Calculated properties

Crystal & Theory & Remark & Decadic logarithm of the forward rate coefficient in s⁻¹ at 200 °C & Decadic logarithm of the forward rate coefficient in s⁻¹ at 300 °C & Decadic logarithm of the forward rate coefficient in s⁻¹ at 400 °C \\
\hline
SiH$_2$OH* dissociation into SiH$_2$* and OH* on Ru(0001) & harmonic transition-state theory on RPBE//rev-vdW-DF2 & a bond is so stretched that an adsorbate may be little more than its pieces; the barrier may be far too high, as the path may not begin at the reactant's lowest pose & -2.4 & 0.1 & 1.8 \\